First-principles data

With DFT (r2SCAN), we obtain for ScIn3S6 (R3) a B_0 of 84 GPa.
With DFT (r2SCAN), we obtain for orthorhombic CaGe2O5 a B_0 of 167 GPa.